At the r²SCAN level, orthorhombic Cs<sub>2</sub>CaICl<sub>3</sub> (Immm, #71) shows a mean electronic relative permittivity of 2.525 and a long-wavelength refractive index (mean over directions) of 1.589.
According to PBEsol, monoclinic Sc<sub>2</sub>SeS<sub>2</sub> (Pm, #6) (remark: doubtful) has a mean electronic relative permittivity of 8.367 and a long-wavelength refractive index (mean over directions) of 2.893.
At the AK13 level, Tl2PtCl6 (Fm-3m) shows a mean electronic relative permittivity of 3.427, a long-wavelength refractive index (mean over directions) of 1.851 and a birefringence (extraordinary less ordinary index) of 0.000.
At the r2SCAN+D3(BJ) level, RbCdBiF6 (P312) shows a mean electronic relative permittivity of 2.205, a long-wavelength refractive index (mean over directions) of 1.485 and a birefringence (extraordinary less ordinary index) of -0.107.